crystal, space group, system, theory, remark, result
niobium nitride, Fm-3m, "strained along the (100) plane normal, no lateral cell relaxation", RPBE, "in r2SCAN the structure is unstable, or nearly so, even before it's strained", true tensile stress at 15% strain 29.9 GPa; true tensile stress at 18% strain 28.9 GPa
4H-silicon carbide, -, "C-on-Si antisite next to vanadium at the Si position, 4H host, C1-symmetric defect of net charge 0", RPBE at r2SCAN's lattice, -, "mean C–C distance (defect C to 4 neighbours, 96-site cell, 1 k-point) 1.656 Å"
amorphous In-Ga-Zn oxide (In:Ga:Zn = 1:4:1), -, "Zn atom (neighbours O at 1.92, 1.92, 1.97 and 1.99 Å; nearest metal Ga at 3.10 Å; 3.15 Å from the defect) at interstitial H (charge +1; as a hydroxyl; nearest metals Ga at 2.3 Å, In at 2.8 Å, Ga at 3.0 Å, Zn at 3.1 Å and Ga at 3.2 Å)", HSE06 on r2SCAN geometries, "such values missed their lab check; a learned potential made the glass; includes a lasting rearrangement of the glass; the sign means little, as η is near 1", ⁶⁷Zn NMR quadrupolar coupling parameter C_Q 13.0 MHz; quadrupole asymmetry parameter η 0.97
adsorbate-free Co (0001) facet, -, "C atom (bonded to H, 2 C and Ru; one of 4 alike) of intact adsorbed tricarbonyl(1,3-cyclohexadiene)ruthenium, surface concentration Γ = 1.19 nm⁻²", r2SCAN ΔSCF on r2SCAN+rVV10 geometries, not checked against measurements, "core-level C 1s binding-energy shift (relative to C bonded to H, 2 C and Ru in gaseous Ru(chd)(CO)3, a mean over 4 such atoms, after adding the adsorbate-free surface's work function) -1.52 eV; initial-state part of the C 1s shift (relative to C bonded to H, 2 C and Ru in gaseous Ru(chd)(CO)3, a mean over 4 such atoms, after adding the adsorbate-free surface's work function) 0.71 eV; final-state (screening) part of the C 1s shift (relative to C bonded to H, 2 C and Ru in gaseous Ru(chd)(CO)3, a mean over 4 such atoms, after adding the adsorbate-free surface's work function) -2.23 eV"
magnesium interstitial in amorphous Ta₇₅Si₂₅, -, "inserted into the largest voids, then relaxed, average over sites", r²SCAN, not checked against measurements; a learned potential made the glass, solution energy with respect to elemental bulk Mg 2.47 eV
InGaZnO4, P2/m, "Ga on Zn's site next to Li on Zn's site, Ga and Zn ordered in rows, charge +1, spin 1/2, about C1 symmetry, nucleus: Li with 4 O at 1.92 to 2.03 Å, part of the defect, 2.01 Å from the atom with the most spin", DD-PBE0 on HSE06 geometries, -, a_iso(⁷Li) -3.16 MHz; axial component b of the ⁷Li hyperfine tensor (A∥ = A_iso + 2b) 2.63 MHz; ⁷Li quadrupolar coupling constant CQ -0.14 MHz; Voronoi atomic spin population ρ -0.004 electrons
polar orthorhombic (Pca21) ZrO2 with La on 6.25% of the cation sites and Cl on 3.12% of the anion sites, -, "stress-free, one quasi-random Zr30La2O62Cl2 cell, lowest unconstrained path found for polarization reversal in 32 formula units", r2SCAN+rVV10, the saddle is unconfirmed, saddle-point volume per cation site 34.93 Å^3; calculated Eg (at the transition state) 4.1 eV
FE Hf₀.₅Zr₀.₅O₂(001) (Pca2_1) between Si-terminated CoSi₂(001) plates with no voltage across them, -, "8 cation planes thick, ordered alloy, fluorite-type CoSi2 strained to fit the film, abrupt single-domain model, polarization counted from cubic fluorite, with 1/2 F added for each outermost cation at its top interface", LDA on r2SCAN+rVV10 geometries, not checked against measurements; the electrode is strained by up to 5.1%; an electrode reconstructed, shift in the average of the top and bottom electron barriers on switching the polarization from down to up -0.02 eV; ΔE (Pup state minus P_down state) 0.47 J/m^2
molybdenum mononitride, Pnma, "Cr at the Mo position, chemical-potential range limited by precipitation of the pure elements or by vacancies forming spontaneously, without other compounds as competing phases", r²SCAN, "not checked against measurements; the perfect host can distort, which makes this less sure", "defect formation energy of dissolved Cr, Mo-rich chemical potentials, bulk Cr reference 0.01 eV; defect formation energy of dissolved Cr, N-rich chemical potentials, bulk Cr reference -1.01 eV"
HfC, Fm-3m, "Au migration by the vacancy mechanism, on Hf's site, paired with a vacancy of Hf", r²SCAN, this method missed its lab check; an upper bound; a lower path may be missing, diffusion activation energy at constant vacancy concentration 1.77 eV
Ag(111) (clean surface), -, "ordered monolayer of the carboxylic acid C12H25NO2 (R-COOH → RCOO* + ½ H2, R = 11-aminoundecyl), 3.97 molecules/nm², 2 per cell", r2SCAN+rVV10 on rev-vdW-DF2 geometries, not checked against measurements, SAM formation energy per molecule vs the unfunctionalized surface and gas-phase precursor (negative if exothermic) -1.49 eV; surface work function prior to functionalisation 4.53 eV
a-InZnO (In:Zn = 1:3), -, "O atom (bonded to 1 In and 2 Zn; 3.93 Å from the defect) at an O vacancy with one H 3.4 Å away (charge -1; as H on metal; the missing O was bonded to 4 Zn; the metals nearest to the vacant site are In at 1.8 Å, Zn at 1.9 Å, Zn at 1.9 Å, Zn at 2.7 Å and Zn at 3.1 Å)", HSE06 on r2SCAN geometries, "such values missed their lab check; a learned potential made the glass; it may ionize in a larger cell; metals trap two of the electrons, and in HSE06 such forms are almost never as stable as charge +1; the sign means little, as η is near 1", ¹⁷O C_Q 2.76 MHz
amorphous Ga2O3, -, "O atom (bonded to 3 Ga; 3.57 Å from the defect) at an O vacancy holding one H (charge -1; as H on metal; the missing O was bonded to 3 Ga; nearest metals Ga at 1.9 Å, Ga at 2.0 Å, Ga at 2.2 Å, Ga at 3.0 Å and Ga at 3.2 Å)", HSE06 on r2SCAN geometries, such values missed their lab check; a learned potential made the glass; metals trap two of the electrons, ¹⁷O C_Q 4.99 MHz
Al(C₂H₅)₂F* dissociation into Al(C₂H₅)F* and C₂H₅* on the Al/Ru-terminated RuAl(110) surface, -, -, optB88-vdW//rev-vdW-DF2, the same calculation in rev-vdW-DF2 missed its lab check, "activation barrier relative to the adsorbed reactant 0.05 eV; Ea,app (from the gas-phase reactant) -1.96 eV"
wet-etch step in which aqueous HF₂⁻ and NH₄⁺ together break the Si-O bond of the SiO₂ model Si(OSiH₃)(OH)₂-OH, -, "3 more waters included explicitly, 1 mol dm⁻³ etchant with its components already associated, proceeds associatively", r2SCAN-D4/SMD//B3LYP-D4, this method missed its lab check, ΔG(separated reactants → product complex) at 25 °C -0.6 kJ/mol
decomposition of AlH(CH₃)₂* to AlH(CH₃)* + CH₃* on CH₃-covered Al/Ir-terminated IrAl(110) at 7.8 CH₃/nm², -, 1.02 nm² surface supercell, r2SCAN+rVV10//rev-vdW-DF2, "the same calculation in rev-vdW-DF2 missed its lab check on clean surfaces' barriers; the surface itself rearranges; the layer rearranges into a higher form than its reference, and a lower one may exist; the saddle has no imaginary mode on a rigid slab", transition-state energy relative to the separately adsorbed products 1.83 eV